Computed values

Compound; Theory; Remark; Standard deviation over sites of the Fermi level, counted upwards from the conduction band minimum, at which the ion takes two electrons and parts into a neutral O vacancy and a distant ion (charge +1) [eV]
Cl on O's site in amorphous In-Ga-Zn oxide (In:Ga:Zn = 1:3:6); HISS; "a learned potential made the glass; not checked against measurements; some of the neutral vacancies are shallow in r2SCAN, and may ionise in a larger cell"; 0.44
a-InGaZnO (In:Ga:Zn = 4:2:3) with one O atom replaced by F; HSE06 (relaxed in HSE06); "a learned potential made the glass; not checked against measurements; some of the neutral vacancies are shallow in r2SCAN, and may ionise in a larger cell"; 0.15